DFT results

crystal, symmetry, case, functional, remark, result
a-In–Ga–Zn–O with cation ratio In:Ga:Zn = 5:1:3, -, "O atom (bonded to 1 Ga and 2 Zn at 1.85 to 1.95 Å), defect-free, melt-quenched sample 1", r²SCAN, such values missed their lab check; a learned potential made the glass, ¹⁷O NMR quadrupolar coupling parameter C_Q 4.14 MHz; quadrupolar asymmetry 0.43
a-Si2N2O with mixed termination (1.7 NH2 + 3.4 OH + 3.4 NH per nm²), -, "reaction Ru(tmm)(CO)3 → Ru(tmm)(CO)2* + CO (Ru(tmm)(CO)3 = tricarbonyl(trimethylenemethane)ruthenium) at a full inhibitor layer of (dimethylamino)trimethylsilane (bound by SiMe3(NMe2) + H* → SiC3H9* + C2H7N; 2.5 per nm²), 1.18 nm² periodic slab model", rev-vdW-DF2//r²SCAN+rVV10, "not checked against measurements; a spectator ligand has slipped on or left its metal; from a constrained structure, not a true saddle; its edge-sharing tetrahedra may be unusually reactive; one patch of a glass that a learned potential made; the slab has a lower form", "apparent activation energy relative to the separated reactants 2.46 eV; activation barrier relative to the adsorbed state 2.82 eV; change in transition-state energy due to the inhibitor (inhibited − uninhibited, most favorable site on each) 1.43 eV"
β-Ga2O3 (C2/m) with substitutional Ge_Ga at a concentration of 3.2×10²¹ cm⁻³ (8.33% of Ga sites), -, "periodic array of neutral dopants, site beside 4 O, at the undoped r2SCAN lattice, site symmetry m", r²SCAN, "not checked against measurements; another form is close in energy, and other methods may prefer it", change in the Fermi level's height above the CBM on including SOC (rigid bands of the undoped host filled with as many electrons) 0.000 eV
gas-phase dissociation SiCl(NMe2)⁺ → Si(NMe2) + Cl⁺, -, -, ωB97M-V//ωB97X-D3(BJ), not checked against measurements, D(0 K) 8.95 eV
clean (100)-oriented MgO surface, -, "In atom (bonded to 3 C, and to O of the surface) of intact adsorbed InMe3, coverage = 0.71/nm2", HSE06 ΔSCF on r²SCAN+rVV10 geometries, not checked against measurements, core-level shift (CLS) of In 3d5/2 relative to indium coordinated by 3 C in a free trimethylindium molecule -2.06 eV
"initially bare NiAl(110), after adsorbing 26.0 F per nm²", -, 0.92 nm² cell, RPBE//r²SCAN+rVV10, "a rebuilt layer, which a real surface needn't reach; r2SCAN+rVV10 missed its lab check on level shifts", electron work function 5.83 eV; change in work function from the unmodified surface 1.21 eV
ZrO2, P42/nmc, H on O's site, DD-RSH-CAM, -, "dNN(H–O) at q = +3 0.97 angstrom; H off-site displacement, q = +3 2.00 angstrom; dNN(H–Zr) at q = +1 2.09 angstrom; H off-site displacement, q = +1 0.15 angstrom; dNN(H–Zr) at q = -1 1.95 angstrom; H off-site displacement, q = -1 1.19 angstrom"
LaIr5, P6/mmm, r2SCAN structure, LAK, -, Sharvin conductance per unit area through the (0001) plane 1.11 ×10¹⁵ S/m²; Sharvin conductance per unit area through the (10-10) plane 0.803 ×10¹⁵ S/m²; Sharvin conductance per unit area through the (11-20) plane 0.825 ×10¹⁵ S/m²; Sharvin conductance per unit area through the (10-11) plane 1.05 ×10¹⁵ S/m²
YNiAl, P-62m, DFT-r2SCAN optimised crystal structure, r²SCAN, -, Sharvin conductance per unit area through the (0001) plane 0.773 ×10¹⁵ S/m²; Sharvin conductance per unit area through the (10-10) plane 0.446 ×10¹⁵ S/m²; Sharvin conductance per unit area through the (11-20) plane 0.453 ×10¹⁵ S/m²; Sharvin conductance per unit area through the (10-11) plane 0.734 ×10¹⁵ S/m²
amorphous In-Zn oxide (In:Zn = 1:3), -, "O atom (bonded to 2 In and 2 Zn; 3.39 Å from the defect) at interstitial H (charge -1; as H on metal; nearest metals Zn at 1.8 Å, Zn at 1.9 Å, In at 2.1 Å, Zn at 2.9 Å and Zn at 3.0 Å)", r²SCAN, such values missed their lab check; a learned potential made the glass; usually not the lowest form at this charge, ¹⁷O NMR quadrupolar coupling parameter C_Q 2.20 MHz; quadrupolar asymmetry 0.38
Al(ads) on Ir(111) predosed with Al to 11.6 atoms per nm², -, periodic surface cell of 1.03 square nanometres, r²SCAN+rVV10//rev-vdW-DF2, "the same calculation in rev-vdW-DF2 missed its lab check on clean surfaces; the surface itself rearranges; the layer rearranges into a higher form than its reference, and a lower one may exist; the search may have missed a lower arrangement of the layer", ΔEf (reference: Al(s)) -0.63 eV; adsorption energy relative to that on the clean surface (positive = destabilized) 0.66 eV
O vacancy with added 2 H near the interface of amorphous HfO2 on monolayer WSe2, -, "in the amorphous HfO2, 2.0 Å away from interface 1", HISS, one site in one model; the defect moves or rebonds away from this site; includes a wider rearrangement of the stack; a lower structure may be missing; not checked against measurements, passivation reaction energy (negative if exothermic) exchanging atoms with H2 molecules (Fermi level at mid-gap of monolayer WSe2) -0.49 eV
gaseous isopropanol (iPrOH), -, "C atom (bonded to H, O and 2 C), isolated molecule", HSE06 ΔSCF on r²SCAN+rVV10 geometries, -, C 1s photoelectron peak position on a vacuum-referenced binding-energy scale calibrated with one experimental line 292.30 eV; XPS chemical shift of C 1s vs. C bonded to 4 H in CH4(g) 1.46 eV
AlI adsorbed on the Cu(111) surface, -, -, detailed balance with unit sticking on RPBE//rev-vdW-DF2, the same calculation in rev-vdW-DF2 missed its lab check on binding energies, base-10 logarithm of the desorption rate constant in s⁻¹ at 200 °C -2.5; base-10 logarithm of the desorption rate constant in s⁻¹ at 300 °C 0.7; base-10 logarithm of the desorption rate constant in s⁻¹ at 400 °C 2.9
gas-phase reaction Ge(NMe2)4 + NH3 → Ge(NH2)(NMe2)3 + HNMe2, -, -, PBE0-D3(BJ), not checked against measurements, reaction enthalpy at 298 K 2.9 kJ mol⁻¹; ΔS_rxn at 298 K and 1 bar 39 J/(mol K)
3C-SiC, -, "interstitial lithium atom, q = +1, no scattering by free electrons or holes", PBEsol (partly with r²SCAN force constants) + T-matrix and Boltzmann transport, the same calculation in r2SCAN missed its lab check on dopants that give free carriers; the defect's scattering is probably a little low; may not be converged in the phonon mesh, critical defect concentration for a 10% drop in κL at 300 K 2.9e+19 cm⁻³; critical defect concentration for a 50% drop in κL at 300 K 6.2e+20 cm⁻³